Crystal  Symmetry  Method  Formation energy [eV/atom]
ordered Cd2Sn0.5Si0.5O4  P3m1  HSE06  -1.53